DFT results

## ordered Mg0.5Cd0.5O [R3m], P = 8 GPa
HSE06 results
calculated minimum direct band gap: 2.236 eV

## ordered Sc0.5Al0.5N [R-3m]
HSE06 results
calculated minimum direct band gap: 2.688 eV

## Mo3WO12 [P1]
HSE06 results
calculated minimum direct band gap: 2.855 eV

## Al3B2As5 [Imm2], lattice parameters set to Al3B2P5 values
HSE06 results
calculated minimum direct band gap: 0.780 eV

## ordered Cd0.75Hg0.25Se [I-42m]
r²SCAN0 results
calculated minimum direct band gap: 1.945 eV

## CdZnGe2Sb4 [I-4]
HISS results
calculated minimum direct band gap: 0.638 eV
directionally averaged hole effective mass (harmonic mean): 0.088 mₑ

## NiO2 [P63mc], -1.5% biaxial strain in the (0001) plane
HSE06+D3 results
calculated minimum direct band gap: 2.999 eV
strain-induced change in total energy: 6.946 meV per atom
⟨σ∥⟩ (tension positive): -7.454 GPa

## scandium oxyfluoride [F-43m]
LDA results
calculated minimum direct band gap: 4.843 eV

## GaAlB2P4 [Amm2], (001) in-plane biaxial strain of -2%
TASK results
calculated minimum direct band gap: 1.312 eV

## Te4Sb3AsCl4 [Cm], (001) in-plane biaxial strain of -2%
LDA results
calculated minimum direct band gap: 0.793 eV

## CdSnZn2Te4 [I-4], uniaxial [001] strain of -0.75%
r2SCAN results
calculated minimum direct band gap: 1.550 eV

## Mg5CdS6 [C2/m]
PBEsol results
calculated minimum direct band gap: 1.995 eV

## chalcopyrite silver aluminum telluride
TASK results
calculated minimum direct band gap: 2.561 eV
expt.: band gap 2.35 eV (chalcopyrite)

## K2LiScI2Br4 [I4/m], (110) in-plane biaxial strain of +1.5%
rMS-RPBEl results
calculated minimum direct band gap: 3.339 eV

## magnesium oxide, uniaxial [110] strain of +0.8%
GLLB-SC results
calculated minimum direct band gap: 8.208 eV
expt.: unstrained MgO (NaCl type, Fm-3m): band gap 8.0 eV

## 4H-silicon carbide, under +3% shear between [0001] and [1-100]
RS-DDH results
calculated minimum direct band gap: 4.420 eV
expt.: unstrained SiC (3C, F-43m): smallest direct gap 6.0 eV (298 K)